Q: What does MACE-MPA-0 (machine-learned potential) give for a Ta_{Nb} center in sulvanite Cu₃NbS₄ (space group P-43m) (1 out of 4)?
A: The energy of substitution is -0.1 eV.